| crystal | symmetry | case | functional | remark | result |
|---|---|---|---|---|---|
| InAuCu7 | Imm2, orthorhombic | - | LAK | doubtful: it includes the strain energy of another functional's geometry | E_form 0.0 eV atom⁻¹ |
| VZn | P4/nmm | - | PBEsol | doubtful | average DOS within approximately ±0.2 eV of the Fermi level 0.811 states/eV per atom; average Fermi velocity 2.643 10⁵ m/s |
| VRuGa | P63/mmc | on the lattice of VNiGa | HSE06 | - | average DOS within approximately ±0.2 eV of the Fermi level 0.394 states/eV per atom; VRH shear modulus G 74.88 GPa; isotropic Young's modulus in the Voigt–Reuss–Hill (VRH) scheme 207.9 GPa; single-crystal elastic constant C11 539.6 GPa; single-crystal elastic constant C12 337.2 GPa; single-crystal elastic constant C13 143.2 GPa |
| Ni7CoSi2Ge2 | Pm, monoclinic | biaxially strained by -1% in the (010) plane | PBEsol | - | volume 11 Å^3/atom |
| Zn2SSe | R3m, rhombohedral | - | r2SCAN | - | hole effective mass (harmonic mean over directions) 0.334 m_e |
| Ga2Rh2U | Fmmm, orthorhombic | - | HSE06 | - | volume 18 Å^3/atom |
| Sc7AlN8 | R-3m, rhombohedral | - | r2SCAN | - | crystal density 4.256 g/cm^3; average nearest-neighbor distance 2.222 angstrom; lattice parameter a 3.154 angstrom; length of lattice vector c 61.67 angstrom; average distance from the Al site to its 6 nearest neighbors 2.138 angstrom |
| ZnCu2SiSSe3 | P1, triclinic | - | r2SCAN | - | E − E(Cm order, 67% unlike pairs) -5.849 meV/atom |